{"compound": "CuZnP", "space_group": "Pnma", "method": "DFT-r2SCAN", "formation energy [eV/atom]": -0.1}
{"compound": "Ti5Ta2C2N6", "space_group": "C2/m", "method": "DFT-r2SCAN", "formation energy [eV/atom]": -1.5}
{"compound": "KNb2O4", "space_group": "Pmm2", "method": "DFT-r2SCAN", "formation energy [eV/atom]": -2.6}
{"compound": "Cu5Ga", "space_group": "C2/m", "method": "DFT-r2SCAN", "formation energy [eV/atom]": -0.1}
{"compound": "DyZrSb", "space_group": "I4/mmm", "method": "r2SCAN+rVV10", "formation energy [eV/atom]": -0.9}
{"compound": "LaRu4B4", "space_group": "P42/n", "method": "DFT-PBE", "formation energy [eV/atom]": -0.5}
{"compound": "Li5ReO6", "space_group": "C2/m", "method": "r2SCAN+rVV10", "formation energy [eV/atom]": -2.2}
{"compound": "KPb3F7", "space_group": "R3m", "method": "DFT-r2SCAN", "formation energy [eV/atom]": -2.6}
{"compound": "H-lanthanum borate", "space_group": "P21/m", "method": "r2SCAN+rVV10", "formation energy [eV/atom]": -3.4}
{"compound": "Hf3GeN", "space_group": "Cmcm", "method": "DFT-r2SCAN", "formation energy [eV/atom]": -1.2}
{"compound": "Y3Te4F", "space_group": "C2/m", "method": "r2SCAN+rVV10", "formation energy [eV/atom]": -2.1}
{"compound": "L12 TiIr3", "space_group": "Pm-3m", "method": "DFT-PBE", "formation energy [eV/atom]": -0.7}
{"compound": "germanium(II) oxide (GeO)", "space_group": "Pnma", "method": "r2SCAN+D4", "formation energy [eV/atom]": -1.2, "experiment": "GeO (phase not stated): formation enthalpy -261.9 kJ/mol, or -1.357 eV/atom (298.15 K, brown form)"}
{"compound": "ThCuAu2", "space_group": "Pmmn", "method": "DFT-r2SCAN", "formation energy [eV/atom]": -0.5}
{"compound": "CsC2", "space_group": "P63/mmc", "system": "no spin", "method": "r2SCAN+rVV10", "formation energy [eV/atom]": 0.0}
{"compound": "ThBe2", "space_group": "P6/mmm", "method": "DFT-r2SCAN", "formation energy [eV/atom]": 0.1}
{"compound": "Ba3PtN", "space_group": "P21/c", "method": "r2SCAN+rVV10", "formation energy [eV/atom]": -0.7}
{"compound": "Ba5B3CN5", "space_group": "I4mm", "method": "DFT-r2SCAN", "formation energy [eV/atom]": -1.0}
{"compound": "K2EuPt2", "space_group": "P-3m1", "method": "DFT-PBE", "formation energy [eV/atom]": -0.3}
{"compound": "K3PtAs", "space_group": "Cmcm", "method": "r2SCAN+rVV10", "formation energy [eV/atom]": -0.3}
{"compound": "Pd7Sb", "space_group": "Fm-3m", "method": "DFT-r2SCAN", "formation energy [eV/atom]": -0.2}
{"compound": "double perovskite Na2LiAlH6", "method": "DFT-r2SCAN", "formation energy [eV/atom]": -0.3}
{"compound": "KCuHgS2", "space_group": "P21/m", "method": "DFT-r2SCAN", "formation energy [eV/atom]": -0.6}
{"compound": "K3LuSi2O7", "space_group": "P63/mmc", "method": "DFT-r2SCAN", "formation energy [eV/atom]": -2.9}
{"compound": "Cs2SnO2", "space_group": "P-1", "method": "r2SCAN+rVV10", "formation energy [eV/atom]": -1.6}
{"compound": "Rh3PbB", "space_group": "Pm-3m", "method": "DFT-r2SCAN", "formation energy [eV/atom]": -0.2}
{"compound": "ScSF", "space_group": "I4/m", "method": "DFT-r2SCAN", "formation energy [eV/atom]": -3.0}
{"compound": "ThZnAsN", "space_group": "Cmc21", "method": "HSE06+D3", "formation energy [eV/atom]": -1.1}
{"compound": "AcGaSi", "space_group": "P213", "method": "DFT-r2SCAN", "formation energy [eV/atom]": -0.6}
{"compound": "HfW2Au", "space_group": "P4/nmm", "method": "r2SCAN+rVV10", "formation energy [eV/atom]": -0.2}
{"compound": "NdNiSb2", "space_group": "P4/nmm", "method": "DFT-r2SCAN", "formation energy [eV/atom]": -0.8}
{"compound": "LiBa2P", "space_group": "P63/mmc", "method": "DFT-r2SCAN", "formation energy [eV/atom]": -0.8}